formula & symmetry & system & functional & remark & result & observed \\
\hline
SrCrO$_2$ & P4/mmm & in the SrCuO$_2$ lattice & optB88-vdW & - & net magnetic moment 0.75 μB per atom & - \\
MgAlInSnO$_6$ & R3 & - & RPA@r2SCAN & - & formation energy -2.47 eV per atom & - \\
Zr2MoGe2Si4 & C2 & at 6 GPa & LDA & - & density of states within about 0.2 eV of the Fermi level 0.256 states/eV per atom & - \\
KInS$_2$ & Pna2$_1$ & +2% biaxial strain parallel to (100) & r²SCAN & - & energy relative to the unstrained cell 4.471 meV/atom; mean in-plane stress, positive in tension 1.267 GPa & - \\
CoPt$_2$Ni$_3$Si$_6$ & P4mm & [110] axis strained uniaxially by -1% & MACE-MPA-0 (machine-learned potential) & - & volume 12.6 Å³ per atom & - \\
Nd$_2$Ru$_2$Al & Immm & at a pressure of 5 GPa & CHGNet 0.3.0 (machine-learned potential) & doubtful: it relaxed to a cell whose proportions differ from the given one's by over 8% & volume 20.3 Å³ per atom & - \\
CuAl$_8$ & I4/mmm & -1% biaxial strain parallel to (001) & HSEsol & - & calculated band gap 0.00 eV & - \\
ordered RhIn$_{0.2}$Al$_{0.8}$ & P4/mmm & - & PET-OMat-S (machine-learned potential) & - & volume 14.2 Å³ per atom & - \\
potassium hexafluoroaluminate (K$_3$AlF$_6$) & I4/m & - & r²SCAN & - & mean electron effective mass 0.55 electron masses & - \\
LaAu$_2$Cu$_2$ & I4/mmm & - & MACE-MPA-0 (machine-learned potential) & - & lowest optical phonon at the zone centre (negative if imaginary) 43.22 cm⁻¹ & - \\
4H-zinc sulfide & P6$_3$mc & - & GGA-PBEsol & - & lowest optical phonon at the zone centre (negative if imaginary) 56.81 cm⁻¹; mean electronic relative permittivity 6.029; long-wavelength refractive index (mean over directions) 2.455; birefringence (extraordinary less ordinary index) 0.012 & ZnS (cubic, F-43m): refractive index = 2.36 (polycrystal, at 600 nm, CVD, hot isostatically pressed, multispectral grade); ZnS (phase not stated): electronic permittivity = 5.13 (square of refractive index); ZnS (wurtzite, P63mc): size of the birefringence = 0.02 \\
Ag$_2$CoAu$_9$ & C2/m & - & r²SCAN & - & net magnetic moment 0.17 μB per atom & - \\
MoSi$_4$C$_5$ & R3m & - & MACE-MPA-0 (machine-learned potential) & - & elastic constant C44 102.0 GPa; Poisson's ratio (Hill average) 0.240; longitudinal speed of sound in a polycrystal 9.453 km/s; transverse speed of sound in a polycrystal 5.529 km/s; elastic Debye temperature 822.6 K & - \\
Ca$_2$VO$_4$ & I4/mmm & - & r2SCAN+rVV10 & - & net magnetic moment 0.14 μB per atom & - \\
BaNi$_3$Si & P4/nmm & - & HSE & - & volume 17.0 Å³ per atom & - \\
vanadium carbide (VC) & P-6m2 & - & r²SCAN & - & bulk modulus 289 GPa & - \\